{"compound": "Ca3Zn2In4", "space_group": "#12", "method": "r2SCAN", "bulk resistivity times mean free path along the axis where the product is largest [×10⁻¹⁶ Ω m²]": 42.4}
{"compound": "C12H11Cl2HgNOS", "space_group": "#2", "method": "HSE06", "calculated band gap Eg [eV]": 3.63}
{"compound": "La12Ga9Ge11", "space_group": "Amm2", "method": "r2SCAN", "DOS(EF) [per eV per atom]": 0.37}
{"compound": "Li6AuCd5", "space_group": "#71", "method": "r2SCAN", "Au 5d PDOS per atom integrated over occupied states": 9.9, "band center ε_5d − EF of occupied Au states [eV]": -4.46, "Cd 4d PDOS per atom integrated over occupied states": 10, "band center ε_4d − EF of occupied Cd states [eV]": -9.14}
{"compound": "Pd6GaGe", "space_group": "#121", "method": "r2SCAN", "elastic tensor component C11 [GPa]": 240, "elastic tensor component C12 [GPa]": 113, "elastic tensor component C13 [GPa]": 140, "elastic tensor component C33 [GPa]": 249, "elastic tensor component C44 [GPa]": 49.0, "elastic tensor component C66 [GPa]": 37.4}
{"compound": "GdI3", "space_group": "C2/m", "method": "r²SCAN+rVV10", "average on-site plus induced spin moment μs per Gd [μB]": 7}
{"compound": "CoNiZnSn", "space_group": "#216", "method": "r2SCAN", "cobalt site moment [μB]": 1.33, "nickel site moment [μB]": 0.28}
{"compound": "RbScGeBr6", "space_group": "#149", "method": "r²SCAN+rVV10", "Br 4p PDOS per atom integrated over occupied states": 5.4, "centroid of the occupied Br 4p PDOS (E_VBM = 0) [eV]": -2.05}